Compound, Symmetry, Case, Method, Result
Bi₂Ba₂O₅, "P2₁/c, #14", "oxygen-site fluorine, site 4e at 0.31 0.73 0.96, in the growth that favours it most", r²SCAN with HSE06 band edges, ΔE_f(q = +1) with the Fermi energy at the VBM -0.73 eV; ΔE_f(q = -1) with the Fermi energy at the VBM 3.65 eV
InBiS₃, "P2₁/m, #11", "hydrogen interstitial, in the growth that favours it most", r²SCAN+rVV10 with HSE06 band edges, ΔE_f(q = +1) with the Fermi energy at the VBM -0.14 eV; ΔE_f(q = -1) with the Fermi energy at the VBM 3.25 eV
Sn₂MgO₃, "Pnma, #62", "tin vacancy, site 4c at 0.36 0.25 0.83, in the growth that favours it most", r²SCAN with HSE06 band edges, ΔE_f(q = 0) with the Fermi energy at the VBM 2.23 eV; ΔE_f(q = -1) with the Fermi energy at the VBM 2.27 eV; ΔE_f(q = -2) with the Fermi energy at the VBM 2.42 eV
ZnCd₂S₃, "Imm2, #44", "antisite cadmium on the zinc sublattice, in the growth that favours it most", r²SCAN with HSE06 band edges, ΔE_f(q = +2) with the Fermi energy at the VBM 0.82 eV; ΔE_f(q = 0) with the Fermi energy at the VBM 0.04 eV